DFT results

We ran DFT (PBEsol) on YSn3 (Fm-3m, cubic) (at 3 gigapascals) and found that its lowest optical phonon at the zone centre (negative if imaginary) is 84.94 cm⁻¹.

We ran DFT (PBE) on K2AgInCl6 (Fm-3m, cubic) and found that its computed smallest direct gap is 0.943 eV.